LAK run on rhombohedral VAlO3 (R-3), -4.5% biaxial strain parallel to (0001), zero out-of-plane strain finished: calculated electronic band gap = 0.00 eV
vdW-DF-cx run on TiSe2, sheet, ε_biax = -1.5% in plane finished: D(E) averaged from about 0.2 eV below to about 0.2 eV above E_F = 0.292 states/eV per atom, E_strained − E_unstrained = 3.881 meV/atom, mean normal membrane stress (tension positive) = -1.162 N/m
SevenNet-0 (machine-learned potential) run on Ba2HfZrO6 (Fm-3m) finished: volume = 15.1 Å³ per atom
GGA-PBEsol run on trigonal Sc3YIn2Ga3P9 (P31m) finished: calculated electronic band gap = 0.00 eV
GFN1-xTB (tight binding) run on rhombohedral PbSi3CGe3 (R3m), at a pressure of 3 GPa finished: D(E) averaged from about 0.2 eV below to about 0.2 eV above E_F = 0.220 states/eV per atom
r²SCAN run on monoclinic ZrTiSi4 (C2/m), biaxially strained by -1% in the (010) plane finished: calculated electronic band gap = 0.00 eV
GGA-PBEsol run on rhombohedral MnCdTe2 (R3m), antiferromagnetic order between adjacent (10-11) planes finished: largest local spin magnetic moment μ_spin = 4.101 μB, ΔE vs. FM start = -115.1 meV per Mn atom
PBE+D3 run on BSi2N (Pmm2) (remark: doubtful: it includes the strain energy of another functional's geometry) finished: formation energy from the elements = -0.02 eV atom⁻¹